DFT results

Within HSE, near-interfacial V_O in an amorphous Al2O3/InGaZnO4 bilayer, both layers amorphous (4.2 Å from interface 2 in a-Al2O3, coordinated by 3 Al) (remark: one site in one model; one charge is only metastable; not converged with the cell's size; a lower structure may be missing; this method missed its lab check) is found to have a (+2/+1) charge transition level above the VBM of amorphous InGaZnO4 of 5.47 eV, an E_c − E(+2/+1), amorphous InGaZnO4 of -2.85 eV, a (+2/+1) charge transition level above the VBM of amorphous Al2O3 of 5.20 eV, an E_c − E(+2/+1), amorphous Al2O3 of 0.24 eV, a (+2/0) charge transition level above the VBM of amorphous InGaZnO4 of 4.70 eV and an E_c − E(+2/0), amorphous InGaZnO4 of -2.07 eV.

Within TASK, interstitial O near the interface of amorphous SiO2 on amorphous InGaZnO4 (3.2 Å into the amorphous InGaZnO4 from interface 2, bonded to 2 In + 1 O at charge +1, bonded to 3 In + 1 Zn at charge -2) (remark: one site in one model; the glass itself may hold the carrier; includes a wider rearrangement of the stack; the same calculation in HSE06 missed its lab check) is found to have a (+1/0) charge transition level above the VBM of amorphous InGaZnO4 of 0.48 eV.